First-principles data

Compound, System, Functional, Remark, Eel(S = 0) − Eel(S = 1) [eV]
gaseous ReH4⁺, "triplet, cation of: rhenium tetrahydride", r2SCAN-D4//ωB97X-D3(BJ), "the singlet is spin-contaminated, so the true gap is probably about twice this", 0.54
gaseous MoCpBr2⁺, "triplet, cation of: dibromo(cyclopentadienyl)molybdenum", ωB97M-V//ωB97X-D3(BJ), "the singlet is spin-contaminated, so the true gap is probably about twice this", 0.27
gaseous RuClBr2⁺, "triplet, cation of: dibromochlororuthenium", B2GP-PLYP-D3(BJ)//ωB97X-D3(BJ), "the singlet is spin-contaminated, so the true gap is probably about twice this; a ground state's spin is unsure", 0.33
gaseous RhMeCl⁻, "triplet, anion of: chloro(methyl)rhodium", ωB97M-V//ωB97X-D3(BJ), "the singlet is spin-contaminated, so the true gap is probably about twice this", 0.29
gaseous MoCl3Br2⁻, "triplet, anion of: dibromotrichloromolybdenum", B2GP-PLYP-D3(BJ)//ωB97X-D3(BJ), "the singlet is spin-contaminated, so the true gap is probably about twice this", 0.45
gaseous RuH2Cl⁻, "triplet, anion of: chlorodihydridoruthenium", B2GP-PLYP-D3(BJ)//ωB97X-D3(BJ), "the singlet is spin-contaminated, so the true gap is probably about twice this", 0.43
gaseous TiCl(NMe2)2⁻, "triplet, anion of: chlorobis(dimethylamido)titanium", B2GP-PLYP-D3(BJ)//ωB97X-D3(BJ), "the singlet is spin-contaminated, so the true gap may differ much; a ground state's spin is unsure", 0.25
gaseous ReF5, name: rhenium pentafluoride, r2SCAN-D4//ωB97X-D3(BJ), "the singlet is spin-contaminated, so the true gap is probably about twice this", 0.36
gaseous ReOBr, name: bromooxorhenium, r2SCAN-D4//ωB97X-D3(BJ), "the singlet is spin-contaminated, so the true gap is probably about twice this", 0.25
gaseous ReF4⁻, "triplet, anion of: rhenium tetrafluoride", B2GP-PLYP-D3(BJ)//ωB97X-D3(BJ), "the singlet is spin-contaminated, so the true gap may differ much; a ground state's spin is unsure", 0.43
gaseous V(OMe)3, name: trimethoxovanadium, r2SCAN-D4//ωB97X-D3(BJ), "the singlet is spin-contaminated, so the true gap may differ much", 0.27
gaseous ZrClBr2⁻, "triplet, anion of: dibromochlorozirconium", B2GP-PLYP-D3(BJ)//ωB97X-D3(BJ), "the singlet is spin-contaminated, so the true gap may differ much; a ground state's spin is unsure", 0.02
gaseous ReO2⁺, "triplet, cation of: rhenium dioxide", r2SCAN-D4//ωB97X-D3(BJ), "the singlet is spin-contaminated, so the true gap may differ much; a ground state's spin is unsure", 0.08
gaseous RuH3⁺, "triplet, rearranged, cation of: ruthenium trihydride", B2GP-PLYP-D3(BJ)//ωB97X-D3(BJ), "the singlet is spin-contaminated, so the true gap is probably about twice this", 0.31
gaseous NbFCl2, name: dichlorofluoroniobium, ωB97M-V//ωB97X-D3(BJ), "the singlet is spin-contaminated, so the true gap may differ much", 0.19
gaseous IrH2⁺, "triplet, cation of: iridium dihydride", ωB97M-V//ωB97X-D3(BJ), "the singlet is spin-contaminated, so the true gap is probably about twice this", 0.26
gaseous VO(OiPr), name: isopropoxooxovanadium, PBE0-D3(BJ)//ωB97X-D3(BJ), "the singlet is spin-contaminated, so the true gap is probably about twice this", 0.33
gaseous NBr2⁻, "triplet, in loosely held pieces, anion of: nitrogen dibromide", PBE0-D3(BJ)//ωB97X-D3(BJ), -, 0.39
gaseous TiCl(NMe2), name: chloro(dimethylamido)titanium, B2GP-PLYP-D3(BJ)//ωB97X-D3(BJ), "the singlet is spin-contaminated, so the true gap is probably about twice this", 0.40
gaseous RuHF2⁻, "triplet, anion of: difluorohydridoruthenium", B2GP-PLYP-D3(BJ)//ωB97X-D3(BJ), "the singlet is spin-contaminated, so the true gap is probably about twice this", 0.42
gaseous PtF2, name: platinum difluoride, ωB97M-V//ωB97X-D3(BJ), "the singlet is spin-contaminated, so the true gap is probably about twice this", 0.37
gaseous SbO⁻, "triplet, anion of: antimony monoxide", PBE0-D3(BJ)//ωB97X-D3(BJ), "the singlet is spin-contaminated, so the true gap is probably about twice this", 0.23
gaseous Si2, name: disilicon, B2GP-PLYP-D3(BJ)//ωB97X-D3(BJ), "the singlet is spin-contaminated, so the true gap is probably about twice this", 0.18
gaseous Mo(NtBu)2H⁻, "triplet, anion of: bis(tert-butylimido)hydridomolybdenum", r2SCAN-D4//ωB97X-D3(BJ), "the singlet is spin-contaminated, so the true gap may differ much; a ground state's spin is unsure", 0.09